CrRh [Pmma] by DFT (r2SCAN) → cell volume per atom 13.5 Å^3/atom